Ta2Se3 in P21/m (r2SCAN structure, axes b < a < c) was studied in r²SCAN + Boltzmann transport with a constant mean free path (remark: not checked against measurements), where its transverse orbital magnetoresistance ratio averaged over three axes for field times mean free path of 100 T nm equals 3.6 %, its transverse orbital magnetoresistance ratio averaged over three axes for field times mean free path of 1000 T nm equals 91 %, its orbital Δρ/ρ (B ∥ I, three-axis average, Bℓ = 100 T nm) equals 2.0 % and its orbital Δρ/ρ (B ∥ I, three-axis average, Bℓ = 1000 T nm) equals 35 %. Ta_Cu at the (111) intrinsic stacking fault in cubic Cu in Fm-3m, #225 was studied in r2SCAN meta-GGA (remark: this method missed its lab check), where its change in fault energy per 1% of sites, estimated for a dilute random solid solution equals -0.3 mJ/m². Within LDA + Landauer transport, Co substituting for Al at the (101)[010] symmetric tilt grain boundary in θ-CuAl2 (1.08 solute atoms per nm²) (remark: the same calculation in r2SCAN missed its lab check on pure metals' clean boundaries; a lower structure of the clean boundary exists; what a magnetic solute adds depends strongly on the functional; the functionals differ on the solute's moment; may not be converged; its magnetic state is unsure) is found to have a RA_doped − RA_clean of 0.043 fΩ m², a RA of 0.670 fΩ m², an average reflection probability R of 40.7 % and an areal Landauer conductance of 0.6082 ×10¹⁵ S/m². Within r2SCAN meta-GGA, Heusler LiRhGa2 (DFT-r2SCAN optimised crystal structure) is found to have an average Fermi velocity of 9.59 ×10⁵ m/s. an isolated pair of neutral Ne and Au atoms (lowest electronic state found, relative to the separate atoms) was studied in scalar-relativistic LDA (remark: not checked against measurements), where its pair interaction energy at an interatomic distance of 0.25 Å equals 7569.8 eV, its pair interaction energy at an interatomic distance of 0.3 Å equals 4847.2 eV, its pair interaction energy at an interatomic distance of 0.35 Å equals 3253.2 eV, its pair interaction energy at an interatomic distance of 0.4 Å equals 2272.5 eV, its pair interaction energy at an interatomic distance of 0.45 Å equals 1629.7 eV and its pair interaction energy at an interatomic distance of 0.5 Å equals 1187.3 eV. Within r²SCAN+rVV10//rev-vdW-DF2, monoclinic intermetallic WAl4 in Cm, #8 is found to have a formation enthalpy at 298 K including harmonic vibrational contributions of -0.140 eV atom⁻¹. tetragonal P42/nmc Hf0.5Zr0.5O2 with Sc substituting 6.25% of the cation sites and charge-compensating vacancies on 1.56% of the O sites (epitaxial constraint: polar phase (111), biaxial strain +2%, orientation of lowest energy for this phase, 1 SQS, Hf15Zr15Sc2O63) was studied in r²SCAN+rVV10 (remark: the tetragonal cell is distorted, and is tetragonal only on average), where its volume per cation site equals 33.72 Å^3 and its mean biaxial stress (tension positive) equals 3.0 GPa. the gas-phase reaction [ZnMe(vinyl)]2 → 2 ZnMe(vinyl) was studied in ωB97M(2)//PBE0-D3(BJ) (remark: not checked against measurements; the dimer is a loose pair), where its dissociation enthalpy at 298 K equals 32.0 kJ mol⁻¹. Within r2SCAN meta-GGA, V_O defect in amorphous InGaZnO4 with a low density of 5.53 g/cm³ (sample #5 (168 atoms), Fermi level at the CBM, relative to ½O2) (remark: a learned potential made the glass; not checked against measurements) is found to have a min. E_f over sites (charge state 0) of 2.77 eV. Within RPBE//rev-vdW-DF2, cyclo[CH2CH2CH2CH2CH2CH] adsorbed on Al-terminated γ-TiAl(110) (remark: the same calculation in rev-vdW-DF2 missed its lab check) is found to have a formation energy (reference species: CH4(g), H2(g)) of 5.71 eV. the gas-phase reaction TeH(NHMe) → Te + MeNH2 was studied in CCSD(T)//PBE0-D3(BJ) (remark: not checked against measurements; the products need a change of spin), where its ΔH‡ (298 K), one step equals 141.9 kJ mol⁻¹. the reaction Mo(NH2)(HF)F5* → Mo(NH2)F5* + HF* on Mo/N-terminated β-Mo2N(001) was studied in optB88-vdW//rev-vdW-DF2 (remark: this method puts whole depositions too far uphill), where its reaction energy at infinite separation of the adsorbed species equals -0.13 eV. A Tc_In center in bixbyite In2O3 (lowest-energy configuration for each charge state) was studied in r2SCAN meta-GGA (remark: its two charges lie on unlike sites or axes; not checked against measurements), where its (+2/+1) thermodynamic transition level above the valence band edge equals 0.74 eV, its rate of change with pressure of ET − EV for the (+2/+1) level equals -7 meV/GPa and its linear pressure coefficient of E_CBM − ε(+2/+1) equals 41 meV/GPa. A H_i-C_O pair in monoclinic ZrO2 in P2_1/c, #14 (lowest-energy configuration for each charge state) was studied in DD-r²SCAN (remark: not checked against measurements), where its minimum principal component of the elastic dipole tensor, charge state +1, Fermi level at the valence band maximum (positive for expansion) equals -0.4 eV, its intermediate principal value of the force dipole tensor (elastic dipole, positive for dilation of the crystal) in the +1 charge state, EF at the valence band top equals 5.8 eV and its largest principal elastic dipole component, q = +1, Fermi level referenced to and set at the VBM (positive sign for lattice dilation) equals 8.9 eV. Si_Ti–V_Ti defect complex in hexagonal titanium silicide (Ti5Si3) in P6_3/mcm, #193 was studied in RPBE (remark: the same calculation in r2SCAN missed its lab check on diffusion in compounds; uses lower magnetic states in which it wasn't relaxed), where its defect formation energy (effective), E_f^eff, for the on-stoichiometry crystal at 300 °C equals 5.67 eV. Within LAK on r²SCAN geometries, an In atom (neighbours O at 2.04, 2.06, 2.12, 2.19 and 2.32 Å; nearest metal In at 3.26 Å; 6.12 Å from the defect) at an O vacancy holding one H (charge 0; as H on metal; the missing O was bonded to 2 In and 2 Ga; nearest metals Ga at 2.0 Å, In at 2.3 Å, Ga at 2.4 Å, In at 2.4 Å and Ga at 3.4 Å) in amorphous In-Ga oxide (In:Ga = 3:1) (remark: not checked against measurements; a learned potential made the glass; it may ionize in a larger cell; the isotropic part lacks core polarization; this form is never the stable one in HSE06) is found to have an isotropic hyperfine parameter a for In-115 of 101 MHz, a principal ¹¹⁵In hyperfine coupling constant of least magnitude of 97.0 MHz, a second-strongest principal hyperfine coupling to the indium-115 nucleus of 98.0 MHz and a principal value of A(¹¹⁵In) with the largest magnitude of 107 MHz. Within HSE06 hybrid DFT, a V_Ga-B_Ga pair in gallium nitride (GaN) (charge -1, spin 1, about C1 symmetry, nucleus: B with 4 N at 1.60 to 1.66 Å, part of the defect, 1.6 Å from the atom with the most spin) (remark: in a test radical the isotropic part was over 25% off the all-electron value) is found to have a ¹¹B Fermi contact term A_iso of -11.5 MHz and a b(¹¹B) (A∥ = a + 2b) of 1.41 MHz. Within binary-encounter-Bethe (BEB) theory on Hartree-Fock orbitals with an ωB97M-V threshold, gaseous GeH2(OH)2 (name: dihydroxygermane) (remark: not checked against measurements) is found to have a rate coefficient for ionization by electron impact (Maxwell–Boltzmann distribution, k_BT_e = 2 eV) of 7.8e-17 m³/s, a rate coefficient for ionization by electron impact (Maxwell–Boltzmann distribution, k_BT_e = 3 eV) of 8.4e-16 m³/s, a rate coefficient for ionization by electron impact (Maxwell–Boltzmann distribution, k_BT_e = 5 eV) of 6.8e-15 m³/s and a rate coefficient for ionization by electron impact (Maxwell–Boltzmann distribution, k_BT_e = 10 eV) of 4.2e-14 m³/s. C on P's site next to S on P's site in zinc-blende InP in F-43m (charge 0, Cs symmetry, local vibrational mode: the 3rd highest of 3, mainly a stretch of In-C) was studied in PBEsol at r²SCAN's lattice, where its harmonic frequency calculated in the 64-atom host supercell with one k-point equals 500 cm^-1. A W_i center in Ge was studied in HSE06 hybrid DFT (remark: an unsure finite-size correction; a lower state may be missing; this method missed its lab check on levels), where its zero-phonon line energy E_ZPL for capture of a hole by the defect with charge 0 equals 0.46 eV, its relaxation energy for hole capture in charge state 0 equals 0.47 eV, its mean phonon energy of the q → q + 1 hole-capture transition with q = 0 equals 13 meV, its lower bound on the Huang–Rhys factor S for hole capture in charge state 0 equals 35.6 and its classical hole capture barrier (q = 0) equals 0.00 eV. a regular O atom near the interface of amorphous HfO2 on amorphous InGa3Zn2O8 (2.5 Å into the amorphous InGa3Zn2O8 from interface 1, total charge +1, reaction: O-H → H on another O, sought towards the channel's middle) was studied in HISS + transition-state theory with a kT/h prefactor (remark: one path at one site in one model; not checked against measurements), where its log10 of the forward rate constant (s⁻¹) from the ZPE-corrected barrier at 125 °C equals 8.0, its log10 of the forward rate constant (s⁻¹) from the ZPE-corrected barrier at 400 °C equals 10.3, its log10 of the ZPE-corrected reverse rate constant in s⁻¹ at 125 °C equals -3.1 and its log10 of the ZPE-corrected reverse rate constant in s⁻¹ at 400 °C equals 3.7. An O atom (bonded to 2 In and 1 Ga at 1.86 to 2.19 Å) in amorphous In-Ga-Zn oxide (In:Ga:Zn = 2:2:1) (defect-free, quenched sample 8) was studied in r2SCAN meta-GGA (remark: such values missed their lab check; a learned potential made the glass; the sign means little, as η is near 1), where its ¹⁷O QCC (C_Q) equals -4.13 MHz and its EFG tensor asymmetry equals 0.90. Tetrakis(ethylmethylamido)hafnium adsorbed on a-Al2O3 with an OH site density of 7.2 sites/nm² (surface cell area 2.22 nm²) was studied in transition-state theory on r²SCAN+rVV10 (remark: not checked against measurements; includes a surface proton's move; one patch of a glass that a learned potential made; the slab has a lower form), where its Arrhenius desorption activation energy of the intact molecule at 250 °C equals 1.51 eV, its lg(A/s⁻¹) for desorption of the undissociated molecule, T = 250 °C equals 22.4, its lg(k_des/s⁻¹), molecular desorption, T = 150 °C equals 4.4, its lg(k_des/s⁻¹), molecular desorption, T = 250 °C equals 7.9, its lg(k_des/s⁻¹), molecular desorption, T = 350 °C equals 10.2 and its lg(k_des/s⁻¹), molecular desorption, T = 450 °C equals 11.8. Within HSE06 on r²SCAN geometries, a Zn atom (neighbours O at 1.86, 1.87 and 1.94 Å; nearest metal Zn at 2.78 Å; 2.64 Å from the defect) at interstitial H (charge 0; as H on metal; nearest metals Zn at 1.7 Å, Zn at 2.6 Å, Ga at 2.9 Å, Ga at 3.2 Å and Zn at 3.3 Å) in amorphous In-Ga-Zn oxide (In:Ga:Zn = 1:2:1) (remark: a learned potential made the glass; the structure isn't a minimum in HSE06; the isotropic part lacks core polarization; this form is never the stable one in HSE06) is found to have an A_iso(⁶⁷Zn) of -16.3 MHz, a principal ⁶⁷Zn HFCC (smallest in magnitude) of -16.0 MHz, a ⁶⁷Zn HFC tensor principal value of intermediate magnitude of -16.2 MHz and a largest-magnitude principal value of the ⁶⁷Zn hyperfine tensor of -16.8 MHz.